Computed values

rutile cell of 8 TiO₂ formula units with substitution of 1 Sc for Ti and 1 Cl for O, lowest-energy arrangement identified, zero stress, space group Cm (No. 8), axes of the ideal rutile cell with a ≤ b / PBEsol (remark: not checked against measurements; the cell is polar, so this may be a frozen ferroelectric's response; undoped rutile TiO2 comes out much too soft; includes local shifts around the defects) / ionic contribution to the polarization based on formal charges: 17.4 μC/cm²
rutile TiO2 with 1 Ga for Ti and 1 interstitial H in 8 formula units, lowest arrangement found, stress-free, space group P1, the ideal rutile cell's axes a ≤ b / r2SCAN+rVV10 (remark: not checked against measurements; the cell is polar, so this may be a frozen ferroelectric's response; undoped rutile TiO2 comes out much too soft; includes local shifts around the defects) / ionic contribution to the polarization based on formal charges: 11.1 μC/cm²
rutile-phase TiO₂ with 1 substitutional Hf on the Ti sublattice per 16-formula-unit supercell, stress-free, space group Fmm2, the ideal rutile cell's axes a ≤ b / PBEsol (remark: not checked against measurements; functionals disagree on whether it's polar; the cell is polar, so this may be a frozen ferroelectric's response; undoped rutile TiO2 comes out much too soft; includes local shifts around the defects) / ionic contribution to the polarization based on formal charges: 8.3 μC/cm²
anatase TiO₂ co-doped with 1 Ga and 1 P on Ti sites per 16 formula units, most stable arrangement identified, P1 cell fully relaxed at 0 GPa, ideal anatase axis convention with a ≤ b / PBEsol (remark: not checked against measurements; the cell is polar, so this may be a frozen ferroelectric's response; includes local shifts around the defects) / ionic contribution to the polarization based on formal charges: 9.9 μC/cm²
perovskite CaTiO3, (001) film clamped to the lattice of SrMoO3, space group Pmn21, pseudocubic axes a ≤ b / r2SCAN+rVV10 (remark: not checked against measurements; the cell is polar, so this may be a frozen ferroelectric's response) / ionic contribution to the polarization based on formal charges: 30.4 μC/cm²
perovskite CaTiO3 with 1 Ta for Ti and 1 N for O in 8 formula units, lowest arrangement found, stress-free, space group P1, pseudocubic axes a ≤ b ≤ c / r2SCAN+rVV10 (remark: not checked against measurements; functionals disagree on how polar it is; the cell is polar, so this may be a frozen ferroelectric's response; includes local shifts around the defects) / ionic contribution to the polarization based on formal charges: 6.4 μC/cm²
perovskite compound SrTiO₃, epitaxial (110) film, +0.5% in-plane biaxial strain, P1 symmetry, axes a_pc ≤ b_pc / r2SCAN+rVV10 (remark: not checked against measurements; functionals disagree on how polar it is; the cell is polar, so this may be a frozen ferroelectric's response; its symmetry isn't settled; omits the quantum motion that keeps real SrTiO3 non-polar) / ionic contribution to the polarization based on formal charges: 11.9 μC/cm²
rutile TiO₂ with 1 Ba_Ti and 2 H_i per 16-f.u. cell, lowest-energy configuration in the search, zero-stress geometry, symmetry P1, a ≤ b along the parent rutile axes / LDA (remark: not checked against measurements; the rutile cell is partly reconstructed; the rutile cell can't hold a distortion that may lower it; the cell is polar, so this may be a frozen ferroelectric's response; undoped rutile TiO2 comes out much too soft; includes local shifts around the defects) / ionic contribution to the polarization based on formal charges: 15.5 μC/cm²